First-principles data

According to r²SCAN, C14 Mg₂Y(21-30) surface has a work function φ of 3.4 eV.